Computed values

Compound	Symmetry	Case	Theory	Result
calcite-type AlBO3	R-3c, rhombohedral	neutral vacancy on the aluminum sublattice (V_{Al}), aluminum chemical potential at its upper limit	r²SCAN+rVV10	formation energy 14.4 eV
Sb4(BO4)(PO4)(SO4)2	Cm	no spin	vdW-DF-cx	formation energy -1.6 eV per atom